- ZnMoTeO6 (P21212): r2SCAN+D4 min ω_opt(Γ) 61 cm⁻¹, maximum zone-center phonon frequency with LO-TO splitting 988 cm⁻¹, cross-plane static permittivity ε_s 7.30
- W24Mo7Sn (No. 225): r2SCAN min ω_opt(Γ) 115 cm⁻¹, maximum phonon frequency ω_max at the Gamma point (no NAC) 252 cm⁻¹
- SrNi4O8 (No. 166): r2SCAN+U min ω_opt(Γ) 93 cm⁻¹
- InGe2SbTe5 (No. 156): r2SCAN+rVV10 min ω_opt(Γ) -49 cm⁻¹, maximum phonon frequency ω_max at the Gamma point (no NAC) 174 cm⁻¹
- NdCrO4 (No. 141): r2SCAN+U min ω_opt(Γ) -126 cm⁻¹
- YMoO3 (No. 62): r2SCAN min ω_opt(Γ) 58 cm⁻¹
- Ag2MgGeSe4 (I-4): r2SCAN+rVV10 min ω_opt(Γ) 14 cm⁻¹, maximum zone-center phonon frequency with LO-TO splitting 306 cm⁻¹
- MoAs2O7 (No. 14): r2SCAN+D4 min ω_opt(Γ) 37 cm⁻¹, maximum zone-center phonon frequency with LO-TO splitting 1027 cm⁻¹, cross-plane static permittivity ε_s 4.93
- NiAsO3 (No. 162): r2SCAN+U min ω_opt(Γ) 153 cm⁻¹
- Al31Ge16SbS16 (No. 3): r2SCANh min ω_opt(Γ) 54 cm⁻¹, maximum phonon frequency ω_max at the Gamma point (no NAC) 425 cm⁻¹